- Li4Sr3Ge2N6 [C2/m], C substitutional on N (5-fold site), 1 of 18 replaced: PBEsol+D3(BJ) total spin moment m_s of the cell 1 Bohr magnetons, highest spin moment of any atom 0.278 Bohr magnetons
- In3Ga2As4Sb [R3m]: DFT (PBEsol) atomic volume 27.2 Å^3/atom
- Cs2CuMnI5Cl [Fmm2]: r2SCAN meta-GGA mean nearest-neighbour (NN) separation for iodine 2.628 Å
- Sn3Ge5C2(100) slab [Imm2], slab thickness = 7.7 Å: rev-vdW-DF2 work function φ 4.20 eV
- Au5Cu4 [I4/mmm]: EAM (force field) (remark: doubtful: it relaxed to a cell whose proportions differ from the given one's by over 8%; without LO-TO splitting) highest optical phonon frequency at Γ 170 1/cm
- Zr6IrSb2 [P31m], neutral Sb-on-Zr antisite (14-fold site), 27-atom cell, from the pure elements: SevenNet-0 (machine-learned potential) formation energy E_f -0.15 eV
- Zr3TaSe8 [C2/m], sheet, 1 layer: rVV10 enthalpy of formation -1.04 eV per atom
- W2Pt3Pd(110) slab [Pmm2], slab thickness = 9.0 Å: HSE06 hybrid DFT (remark: doubtful: it includes the strain energy of another functional's geometry) γ_surf 2.20 J/m^2
- Nb2Pt [I4/mcm]: MACE-MPA-0 (machine-learned potential) lowest zone-centre optic mode frequency (negative when imaginary) 78.96 1/cm
- Ag2Cu2Al [P3m1], Au substitutional on Cu (site 4 of 4), doped with 25% gold: r2SCAN meta-GGA D(E) averaged from about 0.4 eV below to about 0.4 eV above E_F 0.275 states/eV per atom
- V [Pm-3n], neutral V vacancy (12-fold site), 32-atom cell: DFT (PBEsol) D(E) averaged from about 0.4 eV below to about 0.4 eV above E_F 1.422 states/eV per atom
- BeTlCl3 [C2/m], (001) surface, 10.5 Å film: DFT (PBEsol) γ_surf 0.04 J/m^2
- MgLa2Co2 [P4/mbm]: HSEsol+SOC theoretical VBM–CBM gap 0.00 eV
- Ti2SnS2SeTe3 [P1]: SCAN (remark: doubtful: it includes the strain energy of another functional's geometry) energy of mixing ΔE_mix (reference states: Ti3S2SeTe3 and Sn3S2SeTe3, both in space group R3) 31.19 meV atom⁻¹
- SrCoO2Br [Cmcm], Cl substitutional on Br, 1 of 6 replaced: HSE06 hybrid DFT (remark: doubtful: it includes the strain energy of another functional's geometry) ΔE_sub -0.28 eV
- In2Al3As3Sb2 [Imm2], neutral Sb-on-Al antisite (site 3 of 3), 50-atom cell: r2SCAN meta-GGA mean outward relaxation of the nearest neighbours around the defect 0.272 Å, max. displacement of host atoms 0.416 Å
- Co5Cu2 [C2/m]: DFT (PBEsol) enthalpy of formation 0.09 eV per atom
- Pd2Ag7 [P-31m], Au substitutional on Ag (next to 10 Ag and 2 Pd), 1 of 21 replaced: AM05 (remark: doubtful) D(E) averaged from about 0.4 eV below to about 0.4 eV above E_F 0.359 states/eV per atom
- As3Se4 [R-3m], free-standing 2D crystal, layer number N = 1: r2SCAN+D3(BJ) enthalpy of formation 0.05 eV per atom
- NaSr2LaS4 [P2/m], neutral Sr vacancy (site 1 of 2), 32-atom cell: r2SCAN meta-GGA mean outward relaxation of the nearest neighbours around the defect 0.151 Å, max. displacement of host atoms 0.168 Å
- LaYBi2(11-20) slab [R-3m], slab thickness = 9.1 Å: DFT (PBEsol) D(E) averaged from about 0.2 eV below to about 0.2 eV above E_F 0.304 states/eV per atom
- MgLa2Pt3Sn4 [P-4m2], neutral La vacancy, calculated in a cell of 30 atoms: HSE06 hybrid DFT D(E) averaged from about 0.4 eV below to about 0.4 eV above E_F 0.381 states/eV per atom
- RbAu3Si [R3m]: r2SCAN meta-GGA (remark: without LO-TO splitting) highest optical phonon frequency at Γ 302 1/cm
- V2W [P63/mmc], (10-10) surface, 12.7 Å film: HSE06 hybrid DFT (remark: doubtful: it includes the strain energy of another functional's geometry) γ_surf 3.37 J/m^2
- Sr2CaTaO6 [P21/c]: DFT (PBEsol) D(E) averaged from about 0.4 eV below to about 0.4 eV above E_F 0.992 states/eV per atom
- MgLa2Y(100) slab [I-4m2], slab thickness = 7.4 Å: r2SCAN meta-GGA D(E) averaged from about 0.2 eV below to about 0.2 eV above E_F 1.349 states/eV per atom
- Fe2PtPdNi2 [P4/mmm], (110) surface, 3.7 Å film: HISS (remark: doubtful) work function φ 4.73 eV
- Sr2PdZn [R3m], neutral Zn antisite on the Pd site, 28-atom supercell, referenced to the pure elements: HSE06 hybrid DFT (remark: doubtful: it includes the strain energy of another functional's geometry) formation energy E_f 1.47 eV
- Sr3CoC3N3 [P63/m]: r2SCAN50 atomic volume 17.2 Å^3/atom
- Zr3MoRu2Si3(010) slab [Amm2], slab thickness = 11.8 Å: r2SCAN meta-GGA average distance from each atom to its closest neighbor 2.563 Å, separation of the film's two opposite outermost atomic planes 10.47 Å, smallest interatomic separation 2.386 Å
- In2Ga3Sb5 [I-4m2]: HSE06 hybrid DFT theoretical VBM–CBM gap 0.42 eV; vs lab value: Ga0.6In0.4Sb (alloy, F-43m): band gap 0.4 eV (polycrystal, 300 K, electrical and optical)
- Ba2ZnO2Cl2 [C2/m], Sb substitutional on Zn, 1 of 6 replaced: DFT (PBEsol) ΔE_sub 2.42 eV